First-principles data

Crystal	Case	Method	Remark	log10 kf(200 °C) in s⁻¹	log10 kf(300 °C) in s⁻¹	log10 kf(400 °C) in s⁻¹	Base-10 logarithm of the per-site reverse rate constant in s⁻¹ at 300 °C and unit coverages
the reaction cyclo[CCHCH(O)CHCH]* → cyclo[CCCHCH(O)CH]* + H* on Ir(100)	-	harmonic transition-state theory on r2SCAN+rVV10//rev-vdW-DF2	the same calculation in rev-vdW-DF2 missed its lab check on barriers	9.2	9.9	10.4	7.6
CH3OH* → CH2OH* + H* step on an Rh(111) slab with 2.5 Me-amd per nm² already adsorbed	1.57 nm² cell, Me-amd: N,N'-dimethylacetamidinate	harmonic transition-state theory on rev-vdW-DF2	this method missed its lab check on clean surfaces' barriers	4.6	5.8	6.7	6.5
step CH3OH* → CH3O* + H* on DMPD-precovered Ru(10-15) (1.2 DMPD/nm²)	1.69 nm² cell, dmpd: 2,4-dimethylpentadienyl	harmonic transition-state theory on r2SCAN+rVV10//rev-vdW-DF2	the same calculation in rev-vdW-DF2 missed its lab check on clean surfaces' barriers	9.9	10.4	10.8	2.4
splitting of the adsorbed acetylacetonate complex MoO(acac) into surface-bound Mo(acac) and O species on Mo(110)	acac: acetylacetonate	harmonic transition-state theory on optB88-vdW//rev-vdW-DF2	the same calculation in rev-vdW-DF2 missed its lab check on barriers	3.5	5.2	6.4	7.0